Calculated properties

Task: estimate the DFT (r2SCAN) result for SnWO4 (Pnna).
Answer: electric field gradient V$_{zz}$ at Sn -17.3 ×10²¹ V/m², Sn quadrupolar asymmetry parameter η$_Q$ 0.00, electric field gradient V$_{zz}$ at W -28.2 ×10²¹ V/m² and W quadrupolar asymmetry parameter η$_Q$ 0.18

Q: What does DFT (r2SCAN) give for Mo$_4$AlGeC$_2$ (P$\bar{6}$m2)?
A: The unscreened Drude plasma frequency ħω_p is 4.70 eV, the smallest principal Drude plasma energy ħω_p is 2.00 eV, the energy of the lowest-lying plasmon is 22.35 eV, the plasmonic figure of merit −ε′/ε″ at 633 nm is 0.34, the solar absorptivity of the opaque material is 41 % and the visible transmittance T$_{vis}$ at a film thickness of 10 nm is 28 %.